With SevenNet-l3i5 (machine-learned potential), we obtain for Hf2Ni2Au (P4/mbm, no. 127) an elastic stiffness c44 of 46.26 GPa, a ν_VRH of 0.370, an isotropic aggregate V_P of 4.021 km s⁻¹, a polycrystalline transverse sound velocity of 1.824 km s⁻¹ and a Debye temperature from elastic wave velocities of 241.9 K.